Within r2SCAN, C3 Cr4 Nb2 [P4mm] is found to have a net moment of 0.00 μB/atom.

Within r2SCAN, LuFeCo [Imma] is found to have a volume of 15.3 Å³/atom.